Simulation summary

crystal & case & functional & remark & ⁶⁷Zn NQCC (C_Q) [MHz] & EFG asymmetry parameter η \\
\hline
amorphous InGaZnO4 & Zn atom (bonded to 6 O; 3.89 Å from the defect) at interstitial H (charge -1; as H on metal; nearest metals In at 1.8 Å, In at 2.0 Å, Ga at 2.7 Å, Zn at 2.7 Å and Zn at 3.0 Å) & DFT (r2SCAN) & such values missed their lab check; a learned potential made the glass; usually not the lowest form at this charge; includes a lasting rearrangement of the glass; the sign means little, as η is near 1 & -16.7 & 0.91 \\